At the PET-MAD-S 1.6 (machine-learned potential) level, Sc2GeS in I-42d, tetragonal (remark: without LO-TO splitting) shows a highest-frequency Γ mode without LO–TO splitting of 281 1/cm.
According to LDA, the V-Pd compound V2Pd3 in I4/mmm, tetragonal has an E_f of -0.3 eV/atom.
According to PET-OMat-S (machine-learned potential), the magnesium tin selenide MgSnSe3 in R-3, rhombohedral has an atomic volume of 25 Å3/atom.
At the r²SCAN level, the Mg-Hf-Pt-Zn compound MgHfPtZn in F-43m, cubic shows an electron-phonon resistivity at 300 K of 42 μΩ-cm.